Calculations on Ba$_2$ZnF$_7$ [C2/c] with r2SCAN meta-GGA yield a nearest-neighbour bond length d(Zn–F) of 1.86 angstrom and a nearest-neighbour bond length d(Ba–F) of 2.61 angstrom.
With r2SCAN+U shifted to the HSE06 gap, we obtain for NiSn(SO4)2 [C2/m] a direct absorption edge (α = 1 μm⁻¹) of 5.07 eV, a calculated onset–gap separation (E$_{onset}$ − E$_{gap}$) of 0.07 eV, a direct absorption edge (α = 10 μm⁻¹) of 5.82 eV, an absorption coefficient at 589 nm from direct transitions of 0.00 per μm and a η$_{max}$ of an ideal 0.5 μm thick solar cell (direct transitions only) of 0.0 %.
Calculations on ZnAlPS [R3m] with r2SCAN meta-GGA yield a Pugh's ratio B/G of 1.89, a longitudinal wave velocity of 6.63 km/s, a transverse sound velocity of 3.70 km/s, an average elastic wave velocity v$_m$ of 4.12 km/s, a Θ$_D$ of 451 K and a theoretical minimum κ$_L$ of 1.1 W m-1 K-1.
Calculations on RbBrF2 [P63/mmc] with r2SCAN meta-GGA yield an average Bader volume per Rb atom of 27.6 Å^3, an average Bader volume per Br atom of 38.6 Å^3 and an average Bader volume per F atom of 16.4 Å^3.